DFT results

compound	symmetry	system	experiment	functional	result
cobalt nickel boride CoNi2B3	C2/m	-	-	PET-OMat-S (machine-learned potential)	minimum optical phonon frequency ω_min at the Γ point (imaginary modes negative) 135.9 cm^-1
ordered Ge0.25Si0.75O2	Immm	under +4.5% shear between [010] and [100]	-	rigid-ion Morse (force field)	minimum optical phonon frequency ω_min at the Γ point (imaginary modes negative) 178.6 cm^-1
NbW2Ge3Si3	I4mm	-	-	PET-OMat-S (machine-learned potential)	minimum optical phonon frequency ω_min at the Γ point (imaginary modes negative) 92.86 cm^-1
cubic perovskite NaTaO3	-	-	-	DFT (PBE)	minimum optical phonon frequency ω_min at the Γ point (imaginary modes negative) -49.11 cm^-1
CuGaSTe	R3m	-	-	PET-MAD-S 1.6+D3(BJ) (machine-learned potential)	minimum optical phonon frequency ω_min at the Γ point (imaginary modes negative) 53.10 cm^-1
ordered W0.5Mo0.5S2	-	two-dimensional crystal, in-plane strain: -0.5%, biaxial	-	Stillinger-Weber (force field)	minimum optical phonon frequency ω_min at the Γ point (imaginary modes negative) 142.1 cm^-1
Ba3CdSb2O9	P-3m1	-	-	SevenNet-0 (machine-learned potential)	minimum optical phonon frequency ω_min at the Γ point (imaginary modes negative) 40.62 cm^-1
Fe2Pt2Co3 intermetallic	I4/mmm	-	-	MACE-MPA-0 (machine-learned potential)	minimum optical phonon frequency ω_min at the Γ point (imaginary modes negative) 57.54 cm^-1
vanadium molybdenum nitride VMoN2	P-3m1	-	-	PET-OMat-S (machine-learned potential)	minimum optical phonon frequency ω_min at the Γ point (imaginary modes negative) 199.2 cm^-1
tantalum phosphide TaP	I41md	-	-	DFT (PBEsol)	minimum optical phonon frequency ω_min at the Γ point (imaginary modes negative) 144.0 cm^-1
ScCuSTe	Pmm2	-	-	PET-OMat-S (machine-learned potential)	minimum optical phonon frequency ω_min at the Γ point (imaginary modes negative) 86.56 cm^-1
2H-SiC	P63mc	-	electronic permittivity = 6.84 (2H, along c)	DFT (PBE)	minimum optical phonon frequency ω_min at the Γ point (imaginary modes negative) 257.0 cm^-1; average high-frequency dielectric constant 7.053
iridium cobalt silicide IrCo3Si4	R3	+2% uniaxial deformation along [0001]	-	GFN1-xTB (tight binding)	minimum optical phonon frequency ω_min at the Γ point (imaginary modes negative) 114.9 cm^-1
lead zirconium oxide PbZrO3	P4mm	at the lattice parameters of PbTiO3	-	rev-vdW-DF2	minimum optical phonon frequency ω_min at the Γ point (imaginary modes negative) 67.10 cm^-1
GeTiO4	P-4m2	at the lattice parameters of GeSnO4	-	DFT (PBEsol)	minimum optical phonon frequency ω_min at the Γ point (imaginary modes negative) 116.0 cm^-1; average high-frequency dielectric constant 6.671
CaInAs	P3m1	-	-	SevenNet-0+D3(BJ) (machine-learned potential)	minimum optical phonon frequency ω_min at the Γ point (imaginary modes negative) 125.5 cm^-1
Ta2VO6	P-421m	-	-	PET-OMat-S (machine-learned potential)	minimum optical phonon frequency ω_min at the Γ point (imaginary modes negative) 74.99 cm^-1
Rb2FCl	P4/mmm	-	-	DFT (PBEsol)	minimum optical phonon frequency ω_min at the Γ point (imaginary modes negative) -61.99 cm^-1
Hf2Zr2CN3	P-6m2	-	-	PET-OMat-S (machine-learned potential)	minimum optical phonon frequency ω_min at the Γ point (imaginary modes negative) 61.57 cm^-1
Li2HCl	R-3m	+2% uniaxial deformation along [1-100]	-	DFT (PBEsol)	minimum optical phonon frequency ω_min at the Γ point (imaginary modes negative) 200.9 cm^-1; average high-frequency dielectric constant 3.494
ordered In0.5Sc0.5N	P-4m2	-	-	DFT (PBE)	minimum optical phonon frequency ω_min at the Γ point (imaginary modes negative) 157.1 cm^-1
ordered ZnS0.75Se0.25	P3m1	-	-	r2SCAN+D3(BJ)-ATM	minimum optical phonon frequency ω_min at the Γ point (imaginary modes negative) 49.66 cm^-1
bismuth yttrium aluminum oxide Bi2YAlO6	P4/mmm	-	-	MACE-MPA-0 (machine-learned potential)	minimum optical phonon frequency ω_min at the Γ point (imaginary modes negative) -279.3 cm^-1
rhombohedral Bi2Se3	R-3m	-	-	GFN1-xTB (tight binding)	minimum optical phonon frequency ω_min at the Γ point (imaginary modes negative) 46.28 cm^-1